DFT results

According to a mean-field microkinetic model on rev-vdW-DF2 (worse than guessing on published processes), thermal ALD of Ru on Ru(0001) from Ru(CH2CHCH2)2(cod), then O3, then H2 (doses: 10 Pa for 2 s then 100 Pa for 10 s then 100 Pa for 10 s, with 5 s purges, cod: 1,5-cyclooctadiene) (remark: this model missed its lab check; the model has no sink for the precursor's carbon, so any that stays limits growth; self-limited growth) has a net GPC (Ru, 200 °C) of 0.24 atoms/nm², a net GPC (Ru, 300 °C) of 1.2 atoms/nm² and a net GPC (Ru, 400 °C) of 1.2 atoms/nm².
At the a mean-field microkinetic model on RPBE//rev-vdW-DF2 (worse than guessing on published processes) level, thermal ALD of RuSi on Ru/Si-terminated CsCl-type RuSi(110) from Ru(Me-amd)2(CO)2, then SiH2Cl2 (doses: 10 Pa for 2 s then 100 Pa for 10 s, with 5 s purges, Me-amd: N,N'-dimethylacetamidinate) (remark: this model missed its lab check; growth from the precursor alone may be false; the model has no sink for the precursor's carbon, so any that stays limits growth; some by-products' volatility is assumed; saturation is unsure, as dense layers rebuild the surface; no growth of RuSi; that may be false, as this functional puts deposition too far uphill) shows a net GPC (Ru, 400 °C) of 0.00 atoms/nm² and a net GPC (Si, 400 °C) of 0.00 atoms/nm².